Calculated properties

## CaPd6Cu6 (space group C2/m), neutral antisite Cu on the Pd sublattice (site 3 of 3), 26-atom cell, from the pure elements
hybrid DFT (HSE06) results
remark: doubtful: it includes the strain energy of another functional's geometry
formation energy E_f: 0.50 eV

## FeNi5P (space group P4/mmm), Ru substituting for Fe, 1 in 4
PBEsol+DMFT results
largest lasting magnetic moment of any d shell in the paramagnetic regime: 2.753 μB
instantaneous d-shell moment (maximum over sites): 2.902 μB

## NaTaN2 (space group I-42d), (110) surface, 15.0 Å film
DFT (r2SCAN) results
γ_surf: 2.01 J/m2

## (010) Sc3In2Se6 surface (space group C2/m), 5.8 Å film
SevenNet-0 (machine-learned potential) results
γ_surf: 0.66 J/m2

## ordered GaTe0.375Se0.625 (space group Cm), 2D form, 1 layer
HSE06+D3 results
computed bandgap energy: 2.33 eV

## Ga6PNAs3Sb (space group Pm)
hybrid DFT (HSE06) results
computed bandgap energy: 0.00 eV

## K2SCl4Br2 (space group I4/m)
DFT-PBEsol results
elastic Debye temperature θD: 170.1 K

## MgLa2MoO6 (space group C2/m)
DFT (r2SCAN) results
electronic DOS in a window of about ±0.4 eV centered on the Fermi energy: 0.192 states/eV per atom
degree of spin polarisation around EF: 99.79 %
highest spin moment of any atom: 1.171 μB

## Ti2V3C4 (space group C2/m), vanadium-site W (5-fold site), 1 in 9
DFT (r2SCAN) results
substitutional energy: 0.98 eV

## Pb2HgSnTe2Se2 (space group P2/m)
hybrid DFT (HSE06) results
electronic DOS in a window of about ±0.4 eV centered on the Fermi energy: 0.169 states/eV per atom

## ordered In0.5Al0.5N (space group R3m), neutral antisite In on the Al sublattice (site 2 of 2), 32-atom cell
hybrid DFT (HSE06) results
computed largest energy gap near the Fermi level: 1.594 eV
computed E_LUMO − E_HOMO: 1.594 eV
expt.: In0.5Al0.5N (alloy, wurtzite, P63mc): optical gap 2.56 eV (film, sputtered on sapphire, degenerate n-type 10^20-10^21 cm-3, Burstein-Moss shifted)

## PdAu2In (space group P4/mmm), Au-site Ni, 1 in 16
r²SCAN+SOC results
electronic DOS in a window of about ±0.4 eV centered on the Fermi energy: 0.399 states/eV per atom